DFT results

According to DFT (PBEsol), Al (aluminium) (No. 225) (under [111] uniaxial compressive stress) (remark: past the first instability in r2SCAN) has a true compressive stress at 14% compression of 14.8 GPa, a true compressive stress at 15% compression of 14.8 GPa and a true compressive stress at 16% compression of 14.2 GPa.
According to DFT (r2SCAN), Cu (copper) (No. 225) (under [110] uniaxial compressive stress) has a true compressive stress at 0.8% compression of 1.37 GPa, a true compressive stress at 2% compression of 3.77 GPa, a true compressive stress at 4% compression of 8.88 GPa and a true compressive stress at 6% compression of 15.4 GPa.